{"compound": "diffusion of the pair of substitutional B and a vacancy on Si sites along the (112)[1-10] symmetric tilt grain boundary in C11b MoSi2", "method": "DFT (PBEsol)", "remark": "not checked against measurements", "migration energy barrier in the [1-10] direction [eV]": 2.26, "migration energy barrier in the [11-1] direction [eV]": 2.53, "lowest activation energy for migration along the boundary minus that in the bulk [eV]": 1.64, "migration barrier in the easiest direction minus the bulk's, plus the segregation energy [eV]": -1.59}